DFT results

formula	symmetry	case	method	result
tetragonal FeSi$_5$	I4/mcm	-2% biaxial strain in the (001) plane	HSE06	calculated band gap 0.00 eV
trigonal CrCdKBr$_6$	P312	+0.5% biaxial strain in the (0001) plane	GGA-PBEsol	net moment 0.33 μB per atom
cubic Co$_4$MgCa	F$\bar{4}$3m	-	GGA-PBEsol	net moment 0.92 μB per atom
hexagonal ordered Hf$_{0.25}$Zr$_{0.75}$P	P$\bar{6}$m2	P-6m2 order with 15% unlike pairs	GGA-PBEsol	energy of formation -1.47 eV per atom